Calculated properties

non-crystalline InGaZnO$_{4}$ formed by cooling at 270 kelvin per picosecond, O atom (neighbours Zn at 1.89 Å (which has 4 O), Zn at 1.90 Å (4 O), Zn at 1.99 Å (4 O), Zn at 2.10 Å (5 O)), melt-quench model no. 6, without defects by LAK ΔSCF on r²SCAN geometries (remark: not checked against measurements; a learned potential made the glass) → O 1s BE shift vs. mean O BE of the defect-free film -0.20 eV
hydroxylated α-cristobalite SiO$_{2}$(101) (single silanols, 4.9 OH/nm²), band of the bend of CH bonded to two C and Ru (mixed with the skeletal bend at CH bonded to two C and Ru; the 5th highest in wavenumber of 5 such; 6 modes per cell) at the reacting site after the step O-H* + Ru(EtCp)(dmpd) → O-Ru(EtCp)* + Hdmpd (dmpd = 2,4-dimethylpentadienyl), simulation cell of 1.6 nm² by rev-vdW-DF2 (remark: not checked against measurements; the product may have lower forms) → surface-normal component of the infrared intensity per cell 48 km/mol